{"formula": "low quartz (silica)", "case": "Zr at the Si position paired with S at the O position, net magnetization 1 μB (q = -1), 0 μB (q = -2)", "xc": "DD-r2SCAN", "remark": "it has rearranged away from the named sites; a lower electronic state was found; one vibration describes it poorly; such values missed their lab check", "electron–phonon coupling strength (Huang–Rhys factor) in charge state -1, from the geometry of charge state -2": 120, "effective mode energy in charge state -1, one-dimensional -1/-2 configuration coordinate [meV]": 20, "electron–phonon coupling strength (Huang–Rhys factor) in charge state -2, from the geometry of charge state -1": 80, "effective mode energy in charge state -2, one-dimensional -1/-2 configuration coordinate [meV]": 27, "emission linewidth at 0 K for hole capture by the -2 charge state [eV]": 0.62}